Computed values

[HSE06 on r2SCAN geometries] amorphous InGaZnO4 generated with a cooling rate of 3 K/ps, O atom (neighbours Ga at 1.85 Å (which has 3 O), Ga at 1.93 Å (4 O), Ga at 1.94 Å (4 O); 3.0 Å from the defect) at an O vacancy (charge +1; the missing O was bonded to 1 In and 2 Ga; nearest metals Ga at 1.8 Å, Ga at 2.0 Å, In at 2.5 Å, In at 3.2 Å and Ga at 3.7 Å) (remark: a learned potential made the glass; this form is never the stable one in HSE06): integrated s spin density within the atom's PAW sphere = 0.005 electrons, p contribution to the atom's net spin in its projector augmented-wave (PAW) sphere = 0.046 electrons